Calculated properties

PBE0-D3(BJ) on r2SCAN+rVV10 geometries run on borophosphosilicate glass with three B and two P to 14 Si (modelled as Si28B6P4O75), reaction B-O + HCl → B-Cl + H-O of one molecule with one B-O bond, at one 1.35 Å bond picked for a low product, with the attacked B bonded to 3 O, and the leaving O to 1 B and 1 Si at an angle of 134° to the bond (remark: not checked against measurements; the glass is a bond-switching model) finished: energy of the pre-reaction complex relative to the gas-phase molecule and the bare glass = 0.00 eV
r2SCAN ΔSCF run on zinc-blende SiGe, S incorporated on the Si sublattice (SSi), an ordered alloy, charge 0, atom: Si with 4 Ge at 2.39 to 2.41 Å, 3.9 Å from the defect (remark: such values missed their lab check; one k-point can split like atoms by about 0.3 eV; the frozen core may make Si's shifts 10 to 20% too large) finished: Si 2p XPS chemical shift relative to the defect-free host = 0.09 eV, initial-state term of ΔEB(Si 2p) (defective minus perfect crystal) = 0.10 eV, final-state contribution to the Si 2p core-level shift relative to the perfect crystal = -0.01 eV
HSE run on wurtzite Al0.83Sc0.17N with In on 16.7% of the cation sites, stress-free, one quasi-random Al32Sc8In8N48 cell (remark: the same calculation in r2SCAN+rVV10 missed its lab check) finished: high-frequency dielectric constant perpendicular to the c axis = 4.77, extraordinary component of the high-frequency dielectric tensor, E ∥ c = 4.96
r2SCAN+rVV10//rev-vdW-DF2 run on OSiO adsorbed on Rh(111) (remark: the same calculation in rev-vdW-DF2 missed its lab check; the slab's lower magnetic state isn't used) finished: formation energy (gas-phase references: H2O, SiH4, H2) = -1.49 eV